First-principles data

| crystal | space group | system | functional | remark | surface energy [J/m²] | experimental value |
|---|---|---|---|---|---|---|
| BeTiB | P-6m2 | (11-20) surface, 8.2 Å film | PET-OMAD-S (machine-learned potential) | - | 3.46 | - |
| GaAlNP | P3m1, No. 156 | (11-20) surface plane, 7.0 Å thick | LDA | doubtful: it includes the strain energy of another functional's geometry | 0.54 | - |
| β-Si3N4 | P63/m | (0001) surface, 5.8 Å film | PET-MAD-S 1.6 (machine-learned potential) | - | 2.89 | Si3N4 (phase not stated): mean surface energy 1.8 J/m² (powder, clean, not oxidised) |
| antifluorite Rh<sub>2</sub>P | - | (111) surface plane, 12.7 Å thick | PBEsol | - | 1.85 | - |
| AgCu2Sn | P-6m2 | (11-20) surface, 6.1 Å film | PET-OMAD-S (machine-learned potential) | doubtful: the cells may differ in a second way, such as a distortion that only some of them made, so their differences needn't come from the stated change | 0.97 | - |
| CsI<sub>3</sub> | Pnma, No. 62 | (001) surface plane, 10.5 Å thick | r2SCAN | - | 0.09 | - |
| Mg<sub>2</sub>ZnO<sub>3</sub> | C2/m, No. 12 | (001) surface plane, 11.3 Å thick | rigid-ion Morse (force field) | - | 1.58 | - |
| TaGe<sub>2</sub> | P6<sub>2</sub>22, No. 180 | (0001) surface plane, 11.2 Å thick | PBE | doubtful: it includes the strain energy of another functional's geometry | 1.70 | - |
| hcp Cu | P63/mmc | (0001) surface, 22.7 Å film | WC | doubtful: it includes the strain energy of another functional's geometry | 1.59 | Cu (Fm-3m): mean surface energy 1.725 J/m² |
| CoAg | R-3m, No. 166 | (11-20) surface plane, 9.5 Å thick | revPBE | doubtful: it includes the strain energy of another functional's geometry | 1.10 | - |
| ScAuGe | F-43m, No. 216 | (110) surface plane, 4.4 Å thick | PET-OMat-S (machine-learned potential) | - | 1.19 | - |
| defect stannite ZnIn<sub>2</sub>Se<sub>4</sub> | - | (101) surface plane, 15.3 Å thick | PBEsol | - | 0.50 | - |
| ZrLi | P4/nmm | (100) surface, 7.5 Å film | LDA | doubtful: it includes the strain energy of another functional's geometry | 1.28 | - |
| PbSbAsO<sub>6</sub> | P312, No. 149 | (11-20) surface plane, 5.1 Å thick | LDA | doubtful: it includes the strain energy of another functional's geometry | 0.85 | - |
| chalcopyrite CuAlTe<sub>2</sub> | - | (110) surface plane, 10.8 Å thick | PBE | - | 0.32 | - |
| K<sub>2</sub>HgO<sub>2</sub> | I4/mmm, No. 139 | (110) surface plane, 8.3 Å thick | LDA | doubtful: it includes the strain energy of another functional's geometry | 0.27 | - |
| SiO<sub>2</sub> | I-4, No. 82 | (110) surface plane, 6.3 Å thick | PBE | - | 1.57 | SiO2 (phase not stated): mean surface energy 0.3 J/m² |
| PtSn<sub>4</sub> | Ccce, No. 68 | (001) surface plane, 9.6 Å thick | PBE | doubtful: it includes the strain energy of another functional's geometry | 0.66 | - |
| HfZr<sub>2</sub>TiN<sub>2</sub> | Amm2, No. 38 | (010) surface plane, 7.7 Å thick | vdW-DF-C09 | doubtful: it includes the strain energy of another functional's geometry | 2.75 | - |
| PtPdGe<sub>2</sub> | Pmc2<sub>1</sub>, No. 26 | (010) surface plane, 6.3 Å thick | WC | doubtful: it includes the strain energy of another functional's geometry | 1.84 | - |
| AlB2N3 | Cm | (010) surface, 4.0 Å film | LDA | - | 2.49 | - |
| NiS | Fm-3m, No. 225 | (001) surface plane, 11.6 Å thick | PET-OMat-S (machine-learned potential) | - | 0.29 | - |
| Cd5SSe4 | Imm2 | (100) surface, 6.5 Å film | PET-OMat-S (machine-learned potential) | - | 0.30 | - |
| NbW<sub>2</sub>Mo<sub>3</sub> | Amm2, No. 38 | (010) surface plane, 6.8 Å thick | PBE | - | 2.99 | - |